Simulation summary

Ni16CoFe6Si7O40 [Imm2] / r2SCAN meta-GGA / volume per atom: 9.6 Å³/atom
MnRhO2(SeO3) [Pc] / r2SCAN+U+rVV10 / formation energy per atom: -1.22 eV/atom
Mg3TiSe5 [P2_1/m] / r2SCAN+rVV10 / volume per atom: 21.4 Å³/atom
Ta2VO7 [Cc] / r2SCAN+U+rVV10 / crystallographic density D_x: 7.77 g cm⁻³ / energy above the lowest-energy combination of other phases: 29 meV atom⁻¹
Pt2MoO7 [P-1], (0 0 1) slab / r2SCAN meta-GGA (remark: may be polar) / surface energy: 1.82 J/m2
BaV10O17 [C2/c] / r2SCAN+U / shear modulus of elasticity: 90 GPa / tensile modulus: 230 GPa
BaAlSn3 [Pnma] / r2SCAN meta-GGA / formation energy per atom: -0.34 eV/atom
ThFe2GeSi [I4mm] / r2SCAN meta-GGA / formation energy per atom: -0.48 eV/atom